First-principles data

Compound, Symmetry, System, Method, Remark, Mean electron mass [m_e]
CuHS, Aem2, -, PBEsol+D3(BJ), -, 0.20
Ga2AlSb2P, "Imm2, No. 44", -, GGA-PBEsol, -, 0.25
Sr6AsP2At3, "C2/c, No. 15", -, r²SCAN, doubtful, 0.45
C4Cl4S3, P-1, at 1.5 GPa, HSE06+D3(BJ), -, 1.19
AgBC4N4 (silver tetracyanoborate), "P-43m, No. 215", under 1.5 GPa, GGA-PBEsol, -, 2.85
Al3GaS4F4, "P3m1, No. 156", -, r2SCAN+D3(BJ), -, 0.37
C16H10CdN4O2, "P-1, No. 2", -, HSE06+D3, -, 5.72
CaTiPb2O6, "P4mm, No. 99", in the BaTiPb2O6 lattice, GGA-PBEsol, -, 0.33